With r2SCAN+rVV10, we obtain for U2CeTl2S6 (No. 12) a net spin moment of 0.55 Bohr magnetons per atom.
With r²SCAN, we obtain for Rh3Sr2Sb4 (No. 69) a net spin moment of 0.08 Bohr magnetons per atom.
Calculations on Cu2La2AsO2Se (No. 99) with r²SCAN yield a net spin moment of 0.00 Bohr magnetons per atom.
With r²SCAN, we obtain for KGd(CO3)2 (C2/c) a net spin moment of 0.00 Bohr magnetons per atom.
Calculations on ordered Hf0.25Ti0.75Mn (No. 123) with r²SCAN yield a net spin moment of 0.81 Bohr magnetons per atom.
With r2SCAN+U+rVV10, we obtain for In5MnI7 (No. 8) a net spin moment of 0.38 Bohr magnetons per atom.
With r²SCAN, we obtain for BeCe2S4 (No. 11) a net spin moment of 0.00 Bohr magnetons per atom.
With r²SCAN, we obtain for Li4BaYb2As4 (Immm) a net spin moment of 0.03 Bohr magnetons per atom.
Calculations on IrGaO4 (No. 109) with r²SCAN yield a net spin moment of 0.00 Bohr magnetons per atom.
Calculations on LaGdV2O8 (I-4m2) with r²SCAN yield a net spin moment of 0.58 Bohr magnetons per atom.
With r2SCAN+U, we obtain for NpNaCsCl6 (No. 163) a net spin moment of 0.33 Bohr magnetons per atom.
Calculations on MnHg2F8 (No. 12) with r2SCAN+U yield a net spin moment of 0.27 Bohr magnetons per atom.